DFT results

compound & symmetry & case & method & median energy of the optical transitions [eV] \\
\hline
HfZrSi2O8 & I-4m2 & - & r2SCAN & 10.40 \\
In$_6$O$_{12}$Te & R$\bar{3}$, #148 & S-on-O substitution (2-fold site), 8.33% S doping & PBEsol & 6.748 \\